First-principles data

We ran DFT-r2SCAN on the Zr–Be complex (ZrAl–BeAl) in wurtzite AlN (#186) (charge 0, atom: Be with 4 N at 1.78 to 1.92 Å, part of the defect) and found that its net Bader charge on Be in the ground state is 1.70 e.

We ran DFT-r2SCAN on the vacancy–F complex (VBe–FO) in wurtzite BeO (net charge -1 e) and found that its 3-atom average of the Be net atomic charge (Bader) at 2.1 Å from the defect center is 1.73 e, its 3-atom average of the O net atomic charge (Bader) at 2.3 Å from the defect center is -1.68 e, its 3-atom average of the Be net atomic charge (Bader) at 2.8 Å from the defect center is 1.72 e, its 2-atom average of the O net atomic charge (Bader) at 3.1 Å from the defect center is -1.72 e, its 2-atom average of the Be net atomic charge (Bader) at 3.2 Å from the defect center is 1.72 e and its 2-atom average of the O net atomic charge (Bader) at 3.3 Å from the defect center is -1.72 e.